formula	case	theory	remark	Zn 1s BE shift (initial state only) vs. mean Zn BE of the defect-free film [eV]	initial-state Zn 1s core-level shift (CLS) from the same atom's binding energy in the pristine structure [eV]
glassy InGaZnO4	Zn atom (bonded to 4 O; 3.24 Å from the defect) at an O vacancy holding two H (charge 0; as two H on metals; the missing O was bonded to 2 In, 1 Ga and 1 Zn; nearest metals Ga at 2.1 Å, In at 2.2 Å, Zn at 2.3 Å, In at 2.5 Å and Zn at 3.2 Å)	r2SCAN meta-GGA	not checked against measurements; a learned potential made the glass; with the core hole its sign may differ	-0.07	-0.13